## O at the bcc Mo Σ19(116)[1-10] STGB, 1.63 solutes per nm² of boundary
PBEsol results
remark: the same calculation in r2SCAN missed its lab check
ΔE_seg of the lowest-energy segregation site vs. the most stable bulk Mo site (negative = favourable): -2.64 eV